[PET-MAD-S 1.6 (machine-learned potential)] ScAlGaN₃ (P3m1, no. 156) (remark: without LO-TO splitting): highest Γ-point phonon frequency = 741 cm⁻¹